Compound & System & Theory & Energy relative to the unstrained cell [meV/atom] & Shear stress [GPa] \\
\hline
t-hafnium dioxide & +1.5% shear strain between [001] and [100] & DFT-PBEsol & 0.230 & 0.449 \\